Simulation summary

When ScGeTaO6 (space group P42nm) is calculated with r2SCAN, the lattice constant a is 4.649 Å and the lattice constant c is 9.135 Å. When a neutral sulfur vacancy defect (site 2 of 2) in ordered K0.5Na0.5LiS (space group P4mm) (24-atom cell, from the pure elements) is calculated with r2SCAN+D4, the formation energy is 5.3 eV. When Cr23C6 (space group Fm-3m) is calculated with MS0, the density of states within about 0.4 eV of the Fermi level is 0.745 states/eV per atom. When BaAgCuSb2 (space group P4/nmm) is calculated with PET-OMat-S (machine-learned potential) (remark: without LO-TO splitting), the highest zone-center phonon frequency is 163 cm⁻¹. When boron incorporated on the carbon sublattice (next to 6 Ti) in HfTiGaC (space group P-3m1) (1 in 8) is calculated with r2SCAN+D3(BJ)-ATM, the substitution energy is 1.3 eV. We ran HSE06 on Mn3Zn2Ga2(100) surface (space group C2/m) (13.4 Å film) and found that its net magnetic moment is 1.5 μB per atom. When Ta2Mo3S10 (space group Cm) is calculated with HSE06+D3(BJ) (remark: doubtful: it includes the strain energy of another functional's geometry), the formation energy is -1.1 eV per atom. We ran r2SCAN on a neutral Al-on-Au antisite in Mg3Y3Au2Al (space group P-62m) (27-atom cell, from the pure elements) and found that its formation energy is 1.2 eV. We ran BEEF-vdW on HfPt2Cu(001) surface (space group Pmmn) (9.6 Å film) and found that its density of states within about 0.2 eV of the Fermi level is 0.359 states/eV per atom. When neutral hydrogen in an interstitial position in Sr3Si5 (space group P31m) (24-atom cell, from the pure elements) is calculated with r2SCAN+SOC (remark: doubtful: it includes the strain energy of another functional's geometry), the formation energy is 0.1 eV. When ordered Cs0.5K1.5LiSb (space group Pm) is calculated with HSE06, the energy of mixing from K2LiSb and Cs2LiSb in the Cmcm structure is 11.01 meV/atom. When Cu6Zn (space group R-3) is calculated with BEEF-vdW, the density of states within about 0.4 eV of the Fermi level is 0.292 states/eV per atom.